| formula | system | method | remark | square root of the second central moment of the full EPR spectrum due to In, Ga and H hyperfine interactions [mT] | overall ESR hyperfine broadening from In, Ga and H nuclei (standard deviation σ, single dominant nucleus excluded) [mT] | spin participation number divided by the number of atoms in the cell (N ≈ 160) |
|---|---|---|---|---|---|---|
| gallium zinc oxide (amorphous, 1 Ga per 1 Zn) | interstitial H (charge 0; as H on metal; nearest metals Zn at 1.7 Å, Zn at 1.8 Å, Ga at 3.2 Å, Ga at 3.3 Å and Ga at 3.3 Å) | HSE06 on r2SCAN geometries | not checked against measurements; a learned potential made the glass; the structure isn't a minimum in HSE06; this form is never the stable one in HSE06 | 15.5 | 1.2 | 0.045 |